{"compound": "Pt8In2P", "space_group": "Cmmm", "system": "Ag substituting for In, 1 in 6", "method": "DFT (PBEsol)", "density of states within about 0.4 eV of the Fermi level [states/eV per atom]": 0.557}
{"compound": "MgIr4Zn2Ga", "space_group": "P4/mmm", "method": "TM", "density of states within about 0.4 eV of the Fermi level [states/eV per atom]": 0.584}
{"compound": "orthorhombic V₃AsN", "space_group": "Cmcm, orthorhombic", "system": "P_N, 1 out of 6", "method": "DFT (PBEsol)", "density of states within about 0.4 eV of the Fermi level [states/eV per atom]": 0.893}
{"compound": "monoclinic NiSn₆Bi", "space_group": "C2/m, monoclinic", "method": "r²SCAN+rVV10", "density of states within about 0.4 eV of the Fermi level [states/eV per atom]": 0.430}
{"compound": "tetragonal YSc₂Al", "space_group": "P4/mmm, tetragonal", "method": "r²SCAN+SOC", "density of states within about 0.4 eV of the Fermi level [states/eV per atom]": 1.190}
{"compound": "tetragonal Sr₂Ag₄SbAs₃", "space_group": "P4̄m2, tetragonal", "system": "Sbᵢ×, supercell size: 30 atoms", "method": "OFR2", "density of states within about 0.4 eV of the Fermi level [states/eV per atom]": 0.239}
{"compound": "triclinic Zr₄N₃", "space_group": "P1̄, triclinic", "system": "C_N (site 1 of 2), 1 out of 12", "method": "HSE06 hybrid DFT", "density of states within about 0.4 eV of the Fermi level [states/eV per atom]": 0.297}
{"compound": "CaRhZn2", "space_group": "Cmcm", "method": "DFT-LDA", "density of states within about 0.4 eV of the Fermi level [states/eV per atom]": 0.421}
{"compound": "trigonal Mo₂VSnS₈", "space_group": "P3m1, trigonal", "system": "Bi_Mo (site 1 of 2), 1 out of 6", "method": "r²SCAN+rVV10", "density of states within about 0.4 eV of the Fermi level [states/eV per atom]": 0.209, "spin polarisation near the Fermi level [%]": 9.27, "largest spin moment on one atom [μB]": 1.132}
{"compound": "monoclinic ZrTi₄Pt₃Si₈", "space_group": "Pm, monoclinic", "method": "HSE06 hybrid DFT", "density of states within about 0.4 eV of the Fermi level [states/eV per atom]": 0.359}
{"compound": "tetragonal Mn₂Fe₃Pt₂Ni₃", "space_group": "P4mm, tetragonal", "system": "Au_Ni (site 2 of 3), 16.7% Au-doped", "method": "AM05", "remark": "not the ground state", "density of states within about 0.4 eV of the Fermi level [states/eV per atom]": 0.989, "spin polarisation near the Fermi level [%]": -43.77, "net spin moment of the cell [μB]": 36.45, "largest spin moment on one atom [μB]": 3.608}
{"compound": "monoclinic FeNiSe₄", "space_group": "C2/m, monoclinic", "system": "Mn_Ni, 1 out of 6", "method": "rVV10", "density of states within about 0.4 eV of the Fermi level [states/eV per atom]": 0.728, "spin polarisation near the Fermi level [%]": -40.62, "net spin moment of the cell [μB]": 11.11, "largest spin moment on one atom [μB]": 2.755}